Calculated properties

- a free-standing (110) film of 8 cation layers cut from monoclinic (P21/c) Hf0.5Zr0.5O2, Hf and Zr in alternate planes, 1×2 cell, bare: r²SCAN+rVV10 (remark: not checked against measurements) mean nearest-neighbor cation–anion distance in cation layer 7 from the face with higher E$_{vac}$ 2.129 Å, mean nearest-neighbor cation–anion distance in cation layer 8 from the face with higher E$_{vac}$ 2.072 Å
- a free-standing (011) film of 8 cation layers cut from polar orthorhombic (Pca21) ZrO2, polar axis c, with 1 HCl taken up on each face per 38 Å² cell: r²SCAN+rVV10 (remark: not checked against measurements; it may have no barrier to the lower form; only metastable) ⟨d$_{bond}$⟩ in cation layer 7 from the P+ face 2.135 Å, ⟨d$_{bond}$⟩ in cation layer 8 from the P+ face 2.149 Å